Computed values

[HSE06 on r2SCAN geometries] In-Ga-Zn oxide (amorphous, 5:1:3 metal atomic ratio), Zn atom (with a share of the trapped electrons; neighbours O at 1.95, 2.10 and 2.28 Å; nearest metal In at 2.68 Å; 2.45 Å from the defect) at interstitial H (charge -1; as a hydroxyl; nearest metals Zn at 2.4 Å, Zn at 2.4 Å, In at 2.7 Å, In at 2.7 Å and Ga at 2.7 Å) (remark: such values missed their lab check; a learned potential made the glass; it may ionize in a larger cell; metals trap two of the electrons, and in HSE06 such forms are almost never as stable as charge +1): ⁶⁷Zn NQCC (C_Q) = -23.5 MHz, quadrupole asymmetry parameter η = 0.52
[scalar-relativistic LDA] single gas-phase pair of neutral Sr and W atoms, energies in the center-of-mass system, collision at zero impact parameter, lowest state found (remark: not checked against measurements): classical turning point at 300 eV = 0.937 angstrom, classical turning point at 1000 eV = 0.694 angstrom, classical turning point at 3000 eV = 0.512 angstrom
[LAK on r2SCAN geometries] In-Ga-Zn oxide (amorphous, 2:1:3 metal atomic ratio), In atom (neighbours O at 2.11, 2.19, 2.22, 2.23, 2.24 and 2.35 Å; nearest metal Ga at 3.00 Å; 6.24 Å from the defect) at an O vacancy holding one H (charge 0; as H on metal; the missing O was bonded to 3 In and 1 Zn; nearest metals In at 2.0 Å, In at 2.1 Å, Zn at 2.4 Å, Zn at 3.2 Å and Zn at 3.2 Å) (remark: not checked against measurements; a learned potential made the glass; it may ionize in a larger cell; the isotropic part lacks core polarization; this form is never the stable one in HSE06): a_iso(¹¹⁵In) = 52.5 MHz, ¹¹⁵In A-tensor principal value (smallest by absolute value) = 52.3 MHz, A_mid(¹¹⁵In) (hyperfine principal value of intermediate magnitude) = 52.4 MHz, largest-magnitude principal value of the ¹¹⁵In hyperfine tensor = 52.8 MHz
[r2SCAN+rVV10] HF adsorbed on single-layer MoSe2 without a substrate, molecular adsorption, coverage 0.66 nm⁻² (remark: not checked against measurements): adsorption energy, defined as E(adsorbate/surface) − E(surface) − E(free adsorbate) = -0.16 eV